Computed values

compound & space group & case & theory & frequency below which heat is carried (50%) [cm-1] & frequency below which heat is carried (90%) [cm-1] \\
\hline
Ag$_2$Mn(BO$_3$)$_2$ & R$\bar{3}$ & absolute temperature 600 K & r2SCAN+U & 70 & 417 \\